Computed values

| Crystal | Symmetry | Method | Remark | Result | observed |
|---|---|---|---|---|---|
| Nb<sub>2</sub>GaC (niobium gallium carbide) | No. 160 | r2SCAN | - | reflection dip wavelength λ<sub>dip</sub> 480 nm; reflectance at the dip minimum 45 % | - |
| Ti-V-W compound TiV<sub>2</sub>W | No. 225 | r2SCAN | - | ε′(633 nm) 3.8; dielectric loss factor ε″ at 633 nm wavelength 19 | - |
| Na<sub>2</sub>CaCdAs<sub>2</sub> (sodium calcium cadmium arsenide) | No. 26 | r²SCAN + SOC | - | SOC-induced valence-band spin splitting 26 meV; α (VB spin splitting) 0.87 eV Å; conduction-band spin splitting Δ<sub>c</sub> 0.00 meV; conduction-band spin-splitting constant α 0.08 eV Å | - |
| Ti-Rh compound TiRh<sub>2</sub> | No. 65 | r2SCAN | - | V/N 14.2 Å^3/atom | - |
| Hf-Rh-Zn-In compound HfRh<sub>4</sub>Zn<sub>2</sub>In | No. 123 | r2SCAN | - | hafnium 5d occupation number per atom 2.9; centroid of the occupied Hf 5d PDOS (E<sub>F</sub> = 0) -3.18 eV; rhodium 4d occupation number per atom 8.5; centroid of the occupied Rh 4d PDOS (E<sub>F</sub> = 0) -2.47 eV; zinc 3d occupation number per atom 10; centroid of the occupied Zn 3d PDOS (E<sub>F</sub> = 0) -7.08 eV | - |
| C-type neodymium oxide | - | r2SCAN | 4f levels left out | hull distance 0.0 meV per atom; theoretical density 6.47 g/cm³ | density = 6490 kg/m³, or 6.49 g/cm³ (cubic) |
| Mg<sub>2</sub>B (magnesium boride) | No. 160 | r2SCAN | - | colour parameter L* 94; CIELAB a* (+ red, − green) 0.00; CIELAB b* 0.00; CIELAB chroma C* 0.00 | - |
| Ba<sub>3</sub>CaOs<sub>2</sub>O<sub>9</sub> (barium calcium osmium oxide) | No. 164 | r2SCAN | - | electron density-of-states effective mass 3.8 m₀; N<sub>C</sub> (300 K) 1.9e+20 cm^-3; energy distance to the next-lowest conduction band with the same spin orientation 0.20 eV; m<sub>h</sub> 2.5 m₀; hole density-of-states effective mass 6.5 m₀; N<sub>V</sub> (300 K) 4.2e+20 cm^-3 | - |